Calculated properties

CsRb2MnO4 (I-42m); ωB97X; magnetic moment: 0.25 Bohr magnetons per atom